Calculated properties

HSE06 gives the (100) surface of BaNi2SnSb (space group P4/nmm) (6.8 Å film) an electronic DOS in a window of about ±0.2 eV centered on the Fermi energy of 0.566 states/eV per atom.
PBEsol predicts that the (110) surface of MgPd2Cu (space group Fm-3m) (10.7 Å film) (remark: doubtful) has an electronic DOS in a window of about ±0.2 eV centered on the Fermi energy of 0.267 states/eV per atom.
r²SCAN gives the (110) surface plane of PdIrHfSc (space group F-43m, #216) (t_film = 11.5 Å) an electron work function of 3.87 eV.
r²SCAN predicts that the (010) surface plane of NiLa2Sb (space group Pnma, #62) (t_film = 4.5 Å) has a mean NN distance of 2.524 Å, a distance between the top and bottom atomic planes of the slab of 2.403 Å and a minimum distance between any two atoms of 2.353 Å.
HSE06 gives In substituting for Mn in MgMnHfSe4 (space group Imma) (1 in 4) (remark: doubtful: the moment doesn't fit the electron count, so bands are partly filled on this k-mesh) a calculated largest Eg near the Fermi energy of 0.819 eV, a calculated ε(lowest unoccupied) − ε(highest occupied) of 0.000 eV, a total magnetization of the cell of 5 μ_B and a maximum site-projected spin moment of 4.581 μ_B.
vdW-DF-C09 gives a sheet of TaVMo2O11 (space group R3m) (1 layer) a cleavage energy of 0.71 J/m2.
EAM (force field) gives the (110) surface plane of PtTa (space group P4/nmm, #129) (t_film = 11.8 Å) a surface energy per unit area of 1.98 J/m2.
LDA gives Nb2NiS6 (space group C2/m, #12) an electronic DOS in a window of about ±0.2 eV centered on the Fermi energy of 0.192 states/eV per atom.
vdW-DF predicts that BaIrGe (space group P213) (remark: doubtful: it includes the strain energy of another functional's geometry) has a formation energy of -0.62 eV atom⁻¹.
r²SCAN predicts that Mg substituting for Ti in C54 TiSi2 (space group Fddd) (25% Mg) (remark: doubtful: the average over energy may be far from the value at the Fermi level itself, and can even change the other way) has an electronic DOS in a window of about ±0.4 eV centered on the Fermi energy of 0.338 states/eV per atom.
BEEF-vdW gives a neutral Cs vacancy in Ni2CsF6 (space group I4_1/amd, #141) (periodic cell with 36 atoms) an electronic DOS in a window of about ±0.4 eV centered on the Fermi energy of 0.288 states/eV per atom, a spin polarization near the Fermi level of 41.86 %, a total magnetization of the cell of 11 μ_B and a maximum site-projected spin moment of 1.188 μ_B.
r²SCAN gives Cd4Sr6GeP7 (space group C2/m, #12) (small pair separation) a minimum distance between the two germanium atoms of 2.347 Å.
MACE-MPA-0 (machine-learned potential) gives ordered ZrPtSn0.5Si0.5 (space group R3m, #160) a second-order elastic constant C44 of 53.30 GPa, an isotropic Poisson ratio (VRH) of 0.339, a longitudinal sound velocity vl (polycrystalline) of 4.867 km/s, an isotropic aggregate VS of 2.404 km/s and an elastic Debye temperature θD of 293.4 K.
HSE06 predicts that NiZr2Ge2 (space group C2/m, #12) has an electronic DOS in a window of about ±0.4 eV centered on the Fermi energy of 0.373 states/eV per atom.
PBEsol predicts that In4IrCa (space group Pmma, #51) has a V/N of 22.7 Å3/atom.
HSE06 gives B substituting for Ge (site 1 of 6) in SnGe11 (space group P-4m2) (1 in 44) a substitution energy E_sub of 1.33 eV.
WC gives a neutral Pt vacancy in Ga6PtSr (space group P4/mmm, #123) (periodic cell with 32 atoms) an electronic DOS in a window of about ±0.4 eV centered on the Fermi energy of 0.301 states/eV per atom.
HSE06 gives the (11-20) surface plane of ordered Ga0.5Al0.5P (space group R-3m, #166) (t_film = 9.6 Å) an electron affinity of 4.08 eV.
PET-OMAD-S (machine-learned potential) predicts that a substitutional Si impurity at the Ge site (8-fold site) in Sr5Ge3 (space group I4/mcm, #140) (substituted fraction x = 1/12) has a substitution energy E_sub of 0.49 eV.
PBEsol predicts that a substitutional Ni impurity at the Mo site in scheelite-type strontium molybdate (space group I4_1/a, #88) (substituted fraction x = 1/4) has a calculated ε(lowest unoccupied) − ε(highest occupied) of 0.232 eV.
PBEsol gives the (100) surface plane of NiMnYGe2 (space group I-4m2, #119) (t_film = 8.0 Å) a surface energy per unit area of 1.73 J/m2.
SOGGA predicts that ordered Mg0.5Zn0.5InAsSe (space group Pm, #6) has an excess enthalpy over a mechanical mixture of R3m ZnInAsSe and R3m MgInAsSe of 2.698 meV per atom.
HSE06 predicts that the (010) surface plane of ordered Cd0.75Hg0.25Se0.25Te0.75 (space group Cm, #8) (t_film = 9.1 Å) has a surface energy per unit area of 0.19 J/m2.
HSE06 predicts that the (100) surface of Ca2Pd3 (space group P4/mbm) (14.0 Å film) has a calculated band gap Eg of 0.00 eV.
DD-PBE0 predicts that a neutral Ba vacancy (site 2 of 3) in Bi2Ba4O (space group P2_1/m, #11) (periodic cell with 28 atoms) (remark: doubtful: the cell, or its vacuum, may be too small for this result) has a calculated largest Eg near the Fermi energy of 1.037 eV and a calculated ε(lowest unoccupied) − ε(highest occupied) of 1.037 eV.
HSE06 gives a substitutional Pb impurity at the Si site (site 3 of 5) in ordered TiNbSi1.25Ge0.75 (space group Pm, #6) (substituted fraction x = 1/10) (remark: doubtful: it includes the strain energy of another functional's geometry) a substitution energy E_sub of 2.38 eV.
HSE06 predicts that ZrTa4C5 (space group I4/mmm) has a calculated band gap Eg of 0.00 eV.
SG4 predicts that Co3Si3Ge (space group Cm) has a V/N of 12.5 Å3/atom.
r²SCAN gives the (100) surface plane of InB4Sb5 (space group Imm2, #44) (t_film = 7.5 Å) a calculated band gap Eg of 0.67 eV.
LDA gives a neutral N vacancy (next to 6 Ta) in Ta3Nb2C2N3 (space group P3m1) (40-atom cell, from the pure elements) (remark: doubtful: it includes the strain energy of another functional's geometry) a formation enthalpy of 4.76 eV.
r²SCAN predicts that a neutral Al-on-Ru antisite in MoRu4Al3 (space group P4/mmm) (32-atom cell) (remark: doubtful: the average over energy may be far from the value at the Fermi level itself, and can even change the other way) has an electronic DOS in a window of about ±0.4 eV centered on the Fermi energy of 0.308 states/eV per atom.
HSE06 gives CuZr3P (space group Cmcm, #63) a V/N of 19.6 Å3/atom.